Simulation summary

CaYIn6 (P4/mmm) was studied in r²SCAN, where its absorption of a small sphere in water (400 to 700 nm) equals 12 μm²/μm³ and its absorption of a small sphere in water (700 to 1350 nm) equals 2.6 μm²/μm³.
Within r²SCAN, BaPt2Zn9 (I41/amd) is found to have an absorption of a small sphere in water (400 to 700 nm) of 17 μm²/μm³ and an absorption of a small sphere in water (700 to 1350 nm) of 4.0 μm²/μm³.
YZnIn (Imm2) was studied in r²SCAN, where its absorption of a small sphere in water (400 to 700 nm) equals 15 μm²/μm³ and its absorption of a small sphere in water (700 to 1350 nm) equals 5.0 μm²/μm³.
Within r²SCAN, ZnGaAl (I4mm) is found to have an absorption of a small sphere in water (400 to 700 nm) of 2.8 μm²/μm³ and an absorption of a small sphere in water (700 to 1350 nm) of 1.1 μm²/μm³.
Within r²SCAN, YTi2Pd8 (C2/m) is found to have an absorption of a small sphere in water (400 to 700 nm) of 11 μm²/μm³ and an absorption of a small sphere in water (700 to 1350 nm) of 4.8 μm²/μm³.
TaNi2Se2S (P21/m) was studied in r2SCAN+rVV10, where its absorption of a small sphere in water (400 to 700 nm) equals 10 μm²/μm³ and its absorption of a small sphere in water (700 to 1350 nm) equals 5.2 μm²/μm³.
Within r²SCAN, LaY2Ni4Ga2 (C2/m) is found to have an absorption of a small sphere in water (400 to 700 nm) of 19 μm²/μm³ and an absorption of a small sphere in water (700 to 1350 nm) of 5.7 μm²/μm³.
BaSi (Cmcm) was studied in r²SCAN, where its absorption of a small sphere in water (400 to 700 nm) equals 12 μm²/μm³ and its absorption of a small sphere in water (700 to 1350 nm) equals 4.8 μm²/μm³.
Within r2SCAN+U, Cu3Ru4O12 (Im-3) is found to have an absorption of a small sphere in water (400 to 700 nm) of 15 μm²/μm³ and an absorption of a small sphere in water (700 to 1350 nm) of 9.1 μm²/μm³.
ScZrTe4 (P2/m) was studied in r2SCAN+rVV10, where its absorption of a small sphere in water (400 to 700 nm) equals 21 μm²/μm³ and its absorption of a small sphere in water (700 to 1350 nm) equals 8.0 μm²/μm³.
Within r²SCAN, Sr3Ga3Al2 (Cmcm) is found to have an absorption of a small sphere in water (400 to 700 nm) of 12 μm²/μm³ and an absorption of a small sphere in water (700 to 1350 nm) of 4.7 μm²/μm³.
Within r²SCAN, CuAuGa4 (P4/mmm) is found to have an absorption of a small sphere in water (400 to 700 nm) of 8.7 μm²/μm³ and an absorption of a small sphere in water (700 to 1350 nm) of 3.3 μm²/μm³.
Within r²SCAN, ordered ScAs0.8P0.2 (I4/m) is found to have an absorption of a small sphere in water (400 to 700 nm) of 12 μm²/μm³ and an absorption of a small sphere in water (700 to 1350 nm) of 3.7 μm²/μm³.
Within r²SCAN, RhPt6Al (P4/mmm) is found to have an absorption of a small sphere in water (400 to 700 nm) of 13 μm²/μm³ and an absorption of a small sphere in water (700 to 1350 nm) of 3.2 μm²/μm³.
Within r²SCAN, Co2Rh3 (C2/m) is found to have an absorption of a small sphere in water (400 to 700 nm) of 9.7 μm²/μm³ and an absorption of a small sphere in water (700 to 1350 nm) of 2.2 μm²/μm³.
Ti2CoZn2 (I4/mmm) was studied in r²SCAN, where its absorption of a small sphere in water (400 to 700 nm) equals 12 μm²/μm³ and its absorption of a small sphere in water (700 to 1350 nm) equals 4.8 μm²/μm³.